Calculated properties

Crystal; Symmetry; Functional; Mean electron mass [m_e]
Sn4S6TeSe; P3m1; DFT (LDA); 0.39
Ca2GeTe3; P-3m1; mTASK; 0.38
CsNaH2I4; I422; DFT (LDA); 0.32
BiNbO4; I41/a; DFT-PBEsol; 0.97
NaRb2TlI6; R-3; r2SCAN+rVV10; 0.55
Au2ZnSnS3Se; P1; DFT (r2SCAN); 0.54
LiTl2AlCl6; Fm-3m; DFT (r2SCAN); 0.42
HfSnPt2Se8; P2/m; r2SCAN+D3(BJ); 0.36